* GdYH2O2 (Pmc2_1, no. 26): HSE06 calculated E_gap 3.88 eV
* lanthanum disilicate (Pnma, no. 62): HSE06 calculated E_gap 6.79 eV